Calculated properties

* HfMoN2 (space group No. 149), vanadium substitutional on Mo (site 3 of 3), substituted fraction x = 1/9: r2SCAN lattice constant a 5.116 Å, lattice constant c 5.747 Å, mean distance from the doped site to its 6 nearest neighbours 2.172 Å, change in volume per atom -0.482 %
* V3Mo2Al (space group No. 123): r2SCAN lattice constant a 3.115 Å, lattice constant c 8.869 Å, density 7.173 g/cm³, mean distance to the nearest neighbour 2.623 Å, mean distance from Mo to its 8 nearest neighbours 2.640 Å
* GeBi4STe6 (space group No. 164), Cl substitutional on Te (site 3 of 3), substituted fraction x = 1/18: r2SCAN+rVV10 lattice constant a 4.335 Å, lattice constant c 23.82 Å, mean distance from the doped site to its 6 nearest neighbours 3.195 Å, change in volume per atom 0.376 %
* SrV3O7 (space group No. 59), P substitutional on O (2-fold site), substituted fraction x = 1/28: HSE06 lattice constant a 5.278 Å, lattice constant b 10.39 Å, lattice constant c 5.728 Å, mean distance from the doped site to its nearest neighbour 2.012 Å, change in volume per atom 2.081 %
* CdSnZn2Te4 (space group No. 82), In substitutional on Cd, substituted fraction x = 1/4: r2SCAN lattice constant a 6.656 Å, lattice constant c 12.40 Å, mean distance from the doped site to its 4 nearest neighbours 2.987 Å, change in volume per atom 0.878 %
* Rb2PbO3 (space group No. 62), Ga substitutional on Pb, substituted fraction x = 1/4: r2SCAN lattice constant a 5.939 Å, lattice constant b 10.76 Å, lattice constant c 7.409 Å, mean distance from the doped site to its 5 nearest neighbours 1.963 Å, change in volume per atom -3.178 %
* LaCu6In6 (space group No. 12), Sn substitutional on In (site 2 of 3), substituted fraction x = 1/12: r2SCAN lattice constant a 10.71 Å, lattice constant b 9.290 Å, lattice constant c 5.480 Å, mean distance from the doped site to its 14 nearest neighbours 3.077 Å, change in volume per atom 0.319 %
* V5S8 (space group C2/m), Zn substituting for V (site 1 of 3), 1 in 10: PBEsol lattice constant a 11.10 Å, lattice constant b 6.508 Å, lattice constant c 7.787 Å, mean distance from the doped site to its 6 nearest neighbours 2.436 Å, change in volume per atom 1.785 %
* chalcopyrite copper gallium disulfide (space group No. 122), Be substitutional on Cu, substituted fraction x = 1/8: r2SCAN lattice constant a 5.327 Å, lattice constant c 10.46 Å, mean distance from the doped site to its 4 nearest neighbours 2.122 Å, change in volume per atom -0.237 %
* Hf2Se3 (space group R-3): r2SCAN lattice constant a 6.475 Å, lattice constant c 18.84 Å
* antiperovskite Sc3InN (space group No. 221), Zn substitutional on In, substituted fraction x = 1/7: r2SCAN lattice constant a 4.444 Å, mean distance from the doped site to its 12 nearest neighbours 3.108 Å, change in volume per atom -0.694 %
* Co2NiCu3Al6 (space group Cm): PBEsol lattice constant a 8.177 Å, lattice constant b 5.763 Å, lattice constant c 6.486 Å
* TiTa6W (space group No. 200), Hf substitutional on Ti, substituted fraction x = 1/4: r2SCAN lattice constant a 5.246 Å, mean distance from the doped site to its 12 nearest neighbours 2.983 Å, change in volume per atom 0.801 %
* AuCu5Sn6 (space group No. 164): r2SCAN lattice constant a 4.173 Å, lattice constant c 15.39 Å
* Sc3Pt7Si4 (space group No. 2), Hf substitutional on Sc (16-fold site), substituted fraction x = 1/6: r2SCAN lattice constant a 3.917 Å, lattice constant b 7.752 Å, lattice constant c 8.160 Å, mean distance from the doped site to its 16 nearest neighbours 3.132 Å, change in volume per atom -0.253 %
* ordered Zr0.6Ti0.4S2 (space group No. 2): r2SCAN+D3(BJ) lattice constant a 3.578 Å, lattice constant b 6.813 Å, lattice constant c 13.64 Å
* Mg2AgAlTe4 (space group I-42m), Cd substituting for Al, 1 in 5: r2SCAN lattice constant a 6.443 Å, lattice constant c 12.54 Å, mean distance from the doped site to its 4 nearest neighbours 2.815 Å, change in volume per atom 0.890 %
* Ti3Nb2Al2 (space group No. 166): r2SCAN lattice constant a 4.520 Å, lattice constant c 20.12 Å, density 5.364 g/cm³, mean distance to the nearest neighbour 2.744 Å, shortest distance between two atoms 2.708 Å
* YSc2N3 (space group No. 11): r2SCAN lattice constant a 5.694 Å, lattice constant b 3.278 Å, lattice constant c 8.027 Å
* Pb2SnBr6 (space group No. 166): r2SCAN+rVV10 lattice constant a 4.374 Å, lattice constant c 56.48 Å
* MoRu2 (space group No. 156), Mn substitutional on Mo (site 2 of 4), 25% Mn-doped: PBEsol lattice constant a 2.709 Å, lattice constant c 25.70 Å, mean distance from the doped site to its 12 nearest neighbours 2.610 Å, change in volume per atom -2.723 %
* BaRh2SnAs (space group No. 107): r2SCAN lattice constant a 4.165 Å, lattice constant c 13.50 Å
* PdPt2NiGe2 (space group No. 156): r2SCAN lattice constant a 4.006 Å, lattice constant c 6.497 Å
* ordered Mg0.5Zn0.5S (space group No. 26), Ga substitutional on Zn, substituted fraction x = 1/8: r2SCAN lattice constant a 3.945 Å, lattice constant b 6.801 Å, lattice constant c 6.364 Å, mean distance from the doped site to its 4 nearest neighbours 2.485 Å, change in volume per atom 1.322 %